Formula & Space group & Functional & Remark & Pugh ratio (K/G) & Longitudinal wave speed c$_{L}$ [km s⁻¹] & Transverse sound velocity [km s⁻¹] & Mean acoustic wave velocity [km s⁻¹] & Θ$_{D}$ [K] & Glass limit of κ$_{lat}$ [W/m·K] \\
\hline
AgCrOF4 & P-1 & r2SCAN+U & metallic, and in good metals electrons carry most of the heat & 2.06 & 4.59 & 2.49 & 2.78 & 354 & 0.97 \\
tetragonal Zr$_{4}$HfC$_{4}$ & #87 & r2SCAN & metallic, and in good metals electrons carry most of the heat & 1.36 & 7.09 & 4.32 & 4.78 & 584 & 1.5 \\
rhombohedral RuCo$_{2}$La & #166 & r2SCAN & metallic, and in good metals electrons carry most of the heat & 2.72 & 4.53 & 2.25 & 2.53 & 282 & 0.71 \\
orthorhombic Cu$_{7}$Ni$_{5}$Ca & #44 & r2SCAN & metallic, and in good metals electrons carry most of the heat & 2.37 & 5.31 & 2.76 & 3.09 & 397 & 1.1 \\
Ba2Pd6InGe & C2/m & r2SCAN & metallic, and in good metals electrons carry most of the heat & 2.81 & 3.65 & 1.79 & 2.01 & 211 & 0.50 \\
triclinic VSc$_{2}$MnO$_{6}$ & #1 & r2SCAN+U & - & 2.33 & 7.88 & 4.12 & 4.61 & 614 & 1.8 \\
orthorhombic In$_{5}$La$_{6}$Sb & #71 & r2SCAN & metallic, and in good metals electrons carry most of the heat & 2.28 & 3.40 & 1.79 & 2.00 & 190 & 0.40 \\
monoclinic Sc$_{3}$Y$_{2}$Sb$_{2}$ & #12 & r2SCAN+rVV10 & metallic, and in good metals electrons carry most of the heat & 1.64 & 5.00 & 2.90 & 3.22 & 324 & 0.68 \\
monoclinic Ta$_{4}$CS$_{5}$ & #12 & r2SCAN & metallic, and in good metals electrons carry most of the heat & 1.42 & 4.60 & 2.77 & 3.06 & 353 & 0.85 \\
α-oxalic acid (C$_{2}$H$_{2}$O$_{4}$) & - & r2SCAN+rVV10 & - & 1.31 & 4.80 & 2.95 & 3.26 & 466 & 1.4 \\
monoclinic Bi$_{5}$In$_{4}$ & #12 & r2SCAN+rVV10 & metallic, and in good metals electrons carry most of the heat & 3.59 & 2.68 & 1.21 & 1.36 & 129 & 0.29 \\
trigonal Y$_{2}$GeCl$_{2}$ & #164 & r2SCAN+rVV10 & - & 1.57 & 3.83 & 2.25 & 2.49 & 250 & 0.53 \\
cubic GaCuIrNi & #216 & r2SCAN & metallic, and in good metals electrons carry most of the heat & 3.61 & 4.85 & 2.18 & 2.46 & 316 & 0.95 \\
orthorhombic MoSc$_{2}$BiO$_{8}$ & #65 & r2SCAN & metallic, and in good metals electrons carry most of the heat & 2.11 & 6.93 & 3.73 & 4.17 & 536 & 1.5 \\
monoclinic In$_{4}$Ag$_{2}$La$_{3}$ & #12 & r2SCAN & metallic, and in good metals electrons carry most of the heat & 1.73 & 3.76 & 2.15 & 2.39 & 236 & 0.50 \\
monoclinic In$_{2}$Pt$_{4}$Sr$_{3}$ & #12 & r2SCAN & metallic, and in good metals electrons carry most of the heat & 2.76 & 3.39 & 1.67 & 1.88 & 192 & 0.44 \\
trigonal Pt$_{2}$YBaP$_{2}$ & #164 & r2SCAN & metallic, and in good metals electrons carry most of the heat & 2.35 & 4.37 & 2.28 & 2.55 & 273 & 0.64 \\
monoclinic C$_{10}$H$_{18}$N$_{2}$O$_{7}$ & #7 & r2SCAN+rVV10 & - & 2.09 & 4.75 & 2.57 & 2.87 & 435 & 1.4 \\
rhombohedral LuCa$_{2}$SbO$_{6}$ & #148 & r2SCAN & - & 1.84 & 6.53 & 3.67 & 4.08 & 516 & 1.4 \\
cubic CdRhTb$_{4}$ & #216 & r2SCAN & metallic, and in good metals electrons carry most of the heat & 2.15 & 3.35 & 1.80 & 2.00 & 201 & 0.44 \\
La4ZnSn3 & Pmm2 & r2SCAN & metallic, and in good metals electrons carry most of the heat & 1.82 & 3.85 & 2.17 & 2.41 & 228 & 0.46 \\
monoclinic GaY$_{5}$S$_{5}$ & #12 & r2SCAN & metallic, and in good metals electrons carry most of the heat & 1.50 & 5.52 & 3.27 & 3.63 & 373 & 0.80 \\
trigonal CrZrAs$_{2}$ & #164 & r2SCAN & metallic, and in good metals electrons carry most of the heat & 1.51 & 5.56 & 3.29 & 3.65 & 409 & 0.96 \\
orthorhombic Cu$_{5}$NiSc$_{6}$ & #65 & r2SCAN & metallic, and in good metals electrons carry most of the heat & 2.23 & 5.44 & 2.88 & 3.22 & 375 & 0.95 \\
tetragonal AlInRh$_{4}$Fe$_{2}$ & #123 & r2SCAN & metallic, and in good metals electrons carry most of the heat & 2.21 & 5.76 & 3.06 & 3.42 & 421 & 1.1 \\
monoclinic Zn$_{3}$Cu$_{2}$Sc$_{2}$ & #12 & r2SCAN & metallic, and in good metals electrons carry most of the heat & 2.28 & 5.05 & 2.66 & 2.97 & 353 & 0.92 \\
B1 YN & - & r2SCAN & - & 1.32 & 7.65 & 4.70 & 5.19 & 631 & 1.6 \\
Sc4CoAu3 & P4/mmm & r2SCAN & metallic, and in good metals electrons carry most of the heat & 2.41 & 4.33 & 2.24 & 2.51 & 282 & 0.70 \\
La3CuAl & C2/m & r2SCAN & metallic, and in good metals electrons carry most of the heat & 2.58 & 3.18 & 1.61 & 1.80 & 176 & 0.38 \\
tetragonal Ga$_{8}$CuMg$_{2}$ & #123 & r2SCAN & metallic, and in good metals electrons carry most of the heat & 5.13 & 3.71 & 1.46 & 1.65 & 190 & 0.55 \\
VPd9Zn2 & P4/mmm & r2SCAN & metallic, and in good metals electrons carry most of the heat & 3.26 & 4.77 & 2.22 & 2.50 & 306 & 0.86 \\
C4H6Mn2O6 & P21/c & r2SCAN+U+rVV10 & - & 2.21 & 5.12 & 2.72 & 3.04 & 428 & 1.3 \\